compound; case; theory; remark; Arrhenius activation energy at 250 °C, relative to the adsorbed state [eV]; log10 k_fwd (k_fwd in s⁻¹, adsorbed reactant) at 250 °C; log kb (base 10, backward reaction, s⁻¹) at 250 °C; EA (Arrhenius) for volatile product desorption at 250 °C [eV]; log10[k_des(product) (s⁻¹)] at 250 °C; log10 of the reaction probability at 250 °C
non-crystalline SiO2 with 4.1 surface OH groups per square nanometer; "reaction O-H* + HfCl4 → O-HfCl3* + HCl at a full inhibitor layer of HCOOH (bound by HCOOH + OH* → CHO2* + H2O; 4.1 per nm²), less one molecule per cell,, cell footprint 1.45 nm², gas pressure set to 10 Pa"; transition-state theory on rev-vdW-DF2//r2SCAN+rVV10; "not checked against measurements; one patch of a glass that a learned potential made; the slab has a lower form; with estimated vibrations"; 0.61; 7.3; 10.4; 0.28; 12.9; -1.9